compound & space group & functional & remark & formation energy from the elements [eV atom⁻¹] & measured \\
\hline
MnCo2In3 & No. 65 & PBEsol & - & 0.05 & - \\
Cs2NaP & No. 194 & rSCAN & - & -0.31 & - \\
NaGaSe2O8 & No. 12 & HSE06 & - & -1.10 & - \\
CaLuZn4 & No. 216 & PBEsol & - & -0.28 & - \\
KBaI3 & No. 63 & PBEsol & - & -1.83 & - \\
V3Ge2Sn & Imm2 & PBEsol & doubtful: it relaxed to a cell whose proportions differ from the given one's by over 8% & 0.18 & - \\
RbZn5 & P6/mmm & AM05 & doubtful: it includes the strain energy of another functional's geometry & 0.15 & - \\
TaRu5Si4 & No. 123 & PBEsol & - & -0.66 & - \\
Zr2PdAu & No. 225 & WC & - & -0.55 & - \\
Zn2Al & No. 12 & PBEsol & - & 0.03 & - \\
MgGaAl & No. 74 & r2SCAN+SOC & - & -0.04 & - \\
LaAg3Ga & I4mm & optB86b-vdW & doubtful: it includes the strain energy of another functional's geometry & -0.27 & - \\
Ta3Al2Si4 & C2 & r²SCAN & - & -0.41 & - \\
ScCu5 & No. 216 & r²SCAN & - & -0.17 & - \\
TiRuAl5 & No. 123 & PET-OMAD-S (machine-learned potential) & - & -0.44 & - \\
CsCl-type ruthenium monosilicide & No. 221 & RPA@r2SCAN & - & -0.58 & RuSi (phase not stated): formation enthalpy -67 kJ/mol (298 K) \\